formula & case & functional & remark & additional s electron count in the atom's sphere compared with its defect-free value \\
\hline
amorphous ternary oxide containing gallium and zinc in a mole ratio of 1 to 2 & Zn atom (with a share of the trapped electrons; neighbours O at 2.00, 2.18 and 2.19 Å; nearest metal Ga at 2.52 Å; 1.5 Å from the defect) at an O vacancy (charge 0; the missing O was bonded to 2 Ga and 1 Zn; nearest metals Zn at 1.5 Å, Ga at 1.9 Å, Ga at 2.4 Å, Zn at 3.2 Å and Zn at 3.4 Å) & r²SCAN & a learned potential made the glass & 0.09 \\